Simulation summary

DFT-r2SCAN gives interstitial oxygen paired with hafnium-site niobium in monoclinic HfO2 (space group P21/c) (in the q = -1 charge state) (remark: such values missed their lab check) an initial-state chemical shift of the oxygen 1s binding energy for one atom 3.1 Å from the centre of the defect, referenced to the perfect lattice of -0.12 eV, an initial-state O 1s BE shift vs. pristine bulk (one atom at 3.2 Å from the defect center, lower-valued of 2 distinct environments there) of -0.35 eV, an initial-state O 1s core-level binding energy shift relative to the pristine crystal, averaged over 2 atoms at 3.2 Å from the defect center (higher value of 2 inequivalent site types at that distance) of -0.25 eV, an initial-state chemical shift of the oxygen 1s binding energy for one atom 3.3 Å from the centre of the defect, referenced to the perfect lattice of -0.25 eV, an initial-state O 1s BE shift vs. pristine bulk (one atom at 3.5 Å from the defect center, lower-valued of 2 distinct environments there) of -0.36 eV and an O 1s BE(defective) − BE(pristine), initial state only, single atom, higher-valued of 2 kinds of site at 3.5 Å from the defect centre of -0.12 eV.
DFT-r2SCAN predicts that hafnium-site yttrium paired with hafnium-site scandium in ordered Hf0.5Zr0.5O2 (space group Pc) (polar orthorhombic, layer-by-layer Hf/Zr ordering on (001), defect charge 0) (remark: such values missed their lab check) has an initial-state chemical shift of the oxygen 1s binding energy for one atom 3.9 Å from the centre of the defect, referenced to the perfect lattice of -0.25 eV and an initial-state chemical shift of the oxygen 1s binding energy for one atom 4.7 Å from the centre of the defect, referenced to the perfect lattice of 2.76 eV.
DFT-r2SCAN gives potassium in an interstitial position paired with silicon-site aluminum in alpha-quartz SiO2 (space group P3221) (in the q = 0 charge state) (remark: such values missed their lab check) an initial-state chemical shift of the oxygen 1s binding energy for one atom 1.5 Å from the centre of the defect, referenced to the perfect lattice of -1.03 eV, an initial-state chemical shift of the oxygen 1s binding energy for one atom 1.6 Å from the centre of the defect, referenced to the perfect lattice of -0.97 eV, an initial-state chemical shift of the oxygen 1s binding energy for one atom 2.3 Å from the centre of the defect, referenced to the perfect lattice of -1.23 eV, an initial-state Si 2p BE shift vs. pristine bulk (one atom at 2.8 Å from the defect center, lower-valued of 2 distinct environments there) of -0.44 eV, a Si 2p BE(defective) − BE(pristine), initial state only, single atom, higher-valued of 2 kinds of site at 2.8 Å from the defect centre of -0.29 eV and an initial-state O 1s BE shift vs. pristine bulk (one atom at 3.0 Å from the defect center, lower-valued of 2 distinct environments there) of -1.36 eV.
DFT-r2SCAN predicts that Zn on Ga's site next to a vacancy of O in beta-Ga2O3 (space group C2/m) (charge -1, on the O site with 3 Ga at 1.84 to 1.94 Å and the Ga site with 6 O at 1.94 to 2.07 Å) (remark: such values missed their lab check) has an O 1s core-electron binding energy shift ΔCEBE referenced to defect-free bulk (initial-state model, mean of 2 atoms at a distance of 3.6 Å from the defect centre) of -0.51 eV and an O 1s core-electron binding energy shift ΔCEBE referenced to defect-free bulk (initial-state model, mean of 2 atoms at a distance of 3.8 Å from the defect centre) of -0.51 eV.
DFT-r2SCAN predicts that oxygen-site carbon paired with zirconium-site aluminum in baddeleyite (ZrO2) (q = +1, 3-fold coordinated O site, host O–Zr bond lengths 2.05–2.16 Å) (remark: such values missed their lab check) has an O 1s core-electron binding energy shift ΔCEBE referenced to defect-free bulk (initial-state model, mean of 2 atoms at a distance of 3.1 Å from the defect centre) of 0.28 eV, an initial-state O 1s BE shift vs. pristine bulk (one atom at 3.4 Å from the defect center, lower-valued of 2 distinct environments there) of 0.09 eV, an O 1s BE(defective) − BE(pristine), initial state only, single atom, higher-valued of 2 kinds of site at 3.4 Å from the defect centre of 0.29 eV, an initial-state chemical shift of the oxygen 1s binding energy for one atom 3.5 Å from the centre of the defect, referenced to the perfect lattice of 0.46 eV, an initial-state chemical shift of the oxygen 1s binding energy for one atom 4.3 Å from the centre of the defect, referenced to the perfect lattice of 0.13 eV and an initial-state chemical shift of the oxygen 1s binding energy for one atom 5.3 Å from the centre of the defect, referenced to the perfect lattice of 0.45 eV.
DFT-r2SCAN gives lanthanum-site strontium paired with lanthanum-site strontium in rhombohedral perovskite LaAlO3 (in the q = 0 charge state) (remark: such values missed their lab check) an initial-state chemical shift of the oxygen 1s binding energy for one atom 1.8 Å from the centre of the defect, referenced to the perfect lattice of -0.30 eV, an initial-state chemical shift of the oxygen 1s binding energy for one atom 1.9 Å from the centre of the defect, referenced to the perfect lattice of 3.10 eV, an initial-state chemical shift of the oxygen 1s binding energy for one atom 2.0 Å from the centre of the defect, referenced to the perfect lattice of -0.12 eV, an initial-state chemical shift of the oxygen 1s binding energy for one atom 2.6 Å from the centre of the defect, referenced to the perfect lattice of 2.85 eV, an initial-state chemical shift of the oxygen 1s binding energy for one atom 3.1 Å from the centre of the defect, referenced to the perfect lattice of -0.17 eV and an initial-state chemical shift of the oxygen 1s binding energy for one atom 3.2 Å from the centre of the defect, referenced to the perfect lattice of 0.10 eV.
DFT-r2SCAN gives magnesium-site mercury in periclase (MgO) (in the q = 0 charge state) (remark: such values missed their lab check) an O 1s core-electron binding energy shift ΔCEBE referenced to defect-free bulk (initial-state model, mean of 6 atoms at a distance of 2.3 Å from the defect centre) of 0.17 eV.
DFT-r2SCAN gives hydrogen in an interstitial position paired with strontium-site sodium in tetragonal SrTiO3 (space group I4/mcm) (in the q = 0 charge state) (remark: such values missed their lab check) an initial-state chemical shift of the oxygen 1s binding energy for one atom 1.9 Å from the centre of the defect, referenced to the perfect lattice of 1.22 eV, an O 1s BE(defective) − BE(pristine), initial state only, 2-atom mean for the lower-valued of 2 kinds of site at 2.6 Å from the defect centre of 0.06 eV, an O 1s BE(defective) − BE(pristine), initial state only, single atom, higher-valued of 2 kinds of site at 2.6 Å from the defect centre of 0.15 eV, an initial-state chemical shift of the oxygen 1s binding energy for one atom 2.7 Å from the centre of the defect, referenced to the perfect lattice of -0.01 eV, an O 1s core-electron binding energy shift ΔCEBE referenced to defect-free bulk (initial-state model, mean of 2 atoms at a distance of 3.0 Å from the defect centre) of 0.04 eV and an initial-state chemical shift of the oxygen 1s binding energy for one atom 3.1 Å from the centre of the defect, referenced to the perfect lattice of 0.03 eV.